Within r2SCAN0, a neutral O vacancy defect (v_{O}) (4-fold site) in BiCa2O6Sb (No. 146) (calculated in a cell of 40 atoms) is found to have a calculated widest DOS gap near the Fermi level E_F of 2.043 eV and a calculated energy gap between occupied and unoccupied states of 2.043 eV. Cu replacing Fe (Cu_{Fe}) in FeLi2O4Si (No. 31) (1-in-4 replacement) was studied in HSE06 (remark: doubtful), where its calculated widest DOS gap near the Fermi level E_F equals 1.714 eV. Sc substituting for Zr in Hf3ZrO8 (I-42m) (1 in 5) was studied in optB86b-vdW, where its calculated widest DOS gap near the Fermi level E_F equals 4.471 eV and its calculated energy gap between occupied and unoccupied states equals 0.000 eV. Within MS1, a neutral O vacancy defect (v_{O}) (next to 1 Hf and 2 Ti) in ordered Hf0.5Ti0.5O2 (No. 30) (calculated in a cell of 24 atoms) is found to have a calculated widest DOS gap near the Fermi level E_F of 2.665 eV and a calculated energy gap between occupied and unoccupied states of 0.789 eV. When Hf0.5Ti0.5O2 (orthorhombic, Pbcn) is measured, the optical gap is 3.42 eV (film, annealed, indirect allowed transition, XPS Hf:Ti 0.38:0.62, optical absorption). Within rVV10, Al replacing Pt (Al_{Pt}) in O8PtS2 (No. 12) (1-in-4 replacement) is found to have a calculated widest DOS gap near the Fermi level E_F of 1.688 eV and a calculated energy gap between occupied and unoccupied states of 0.000 eV. Within HSE06+D3(BJ), neutral Te on the Mo site (Te_{Mo}) (site 1 of 4) in Mo4S4Se3Te (No. 8) (calculated in a cell of 24 atoms) is found to have a calculated widest DOS gap near the Fermi level E_F of 0.635 eV and a calculated energy gap between occupied and unoccupied states of 0.100 eV. Within DD-r2SCANH, Sc substituting for Sr in scheelite-type SrMoO4 (I41/a) (1 in 4) is found to have a calculated widest DOS gap near the Fermi level E_F of 3.213 eV, a calculated energy gap between occupied and unoccupied states of 1.795 eV, a net μ_spin per cell of 1 μB and a largest local magnetic moment (spin contribution) of 0.506 μB. Within r²SCAN, Se replacing O (Se_{O}) (site 2 of 8) in O2Si (No. 12) (1-in-24 replacement) is found to have a calculated widest DOS gap near the Fermi level E_F of 4.718 eV and a calculated energy gap between occupied and unoccupied states of 4.718 eV. As measured, undoped O2Si (phase not stated) has a band gap of 9.0 eV (indirect). Ag replacing Cu (Ag_{Cu}) in Cu2S3Si (No. 36) (1-in-12 replacement) was studied in HSE06, where its calculated widest DOS gap near the Fermi level E_F equals 2.509 eV and its calculated energy gap between occupied and unoccupied states equals 2.509 eV. In experiments on undoped Cu2S3Si (phase not stated), the band gap is 2.56 eV. Sb replacing Se (Sb_{Se}) (site 1 of 2) in Ag2Ga2Se3Te (No. 5) (1-in-12 replacement) was studied in HSE06, where its calculated widest DOS gap near the Fermi level E_F equals 0.313 eV and its calculated energy gap between occupied and unoccupied states equals 0.000 eV. Within HSE03, Sr replacing Ti (Sr_{Ti}) in S3Ti (No. 11) (1-in-8 replacement) is found to have a calculated widest DOS gap near the Fermi level E_F of 0.714 eV and a calculated energy gap between occupied and unoccupied states of 0.714 eV. In experiments on undoped S3Ti (P21/m), the band gap is 1.3 eV. S3SeSnTi (No. 156) was studied in PBE0, where its calculated widest DOS gap near the Fermi level E_F equals 1.329 eV and its calculated energy gap between occupied and unoccupied states equals 1.329 eV.